DFT results

| compound | space group | method | peak figure of merit with holes at 600 K for the lattice scaled from 300 K |
|---|---|---|---|
| Cu4MgNb2Te8 | I-42m | derived from AMSET without the carriers' screening of phonons (r²SCAN's bands fitted to HSE06's, with spin-orbit coupling), and from the phonons' Boltzmann equation (r²SCAN+rVV10) | 0.45 |